Within r2SCAN + spin-orbit coupling, Ti4SrBa3O12 (I4mm) is found to have a spin-orbit-induced spin splitting in the valence band of 0.00 meV and an energy separation of the spin-split conduction bands of 0.00 meV. C9H24Ga2N2 (P2/c) was studied in r2SCAN + spin-orbit coupling, where its spin-orbit-induced spin splitting in the valence band equals 0.00 meV, its valence-band spin-splitting constant equals 0.00 eV Å, its energy separation of the spin-split conduction bands equals 0.00 meV and its conduction band spin splitting parameter αc equals 0.00 eV Å. Ag2ScInSe4 (I-4) was studied in r2SCAN + spin-orbit coupling, where its spin-orbit-induced spin splitting in the valence band equals 29 meV and its energy separation of the spin-split conduction bands equals 0.00 meV. NpIn2TlO8 (Cmmm) was studied in r2SCAN + spin-orbit coupling, where its spin-orbit-induced spin splitting in the valence band equals 0.00 meV, its valence-band spin-splitting constant equals 0.00 eV Å, its energy separation of the spin-split conduction bands equals 0.00 meV and its conduction band spin splitting parameter αc equals 0.00 eV Å.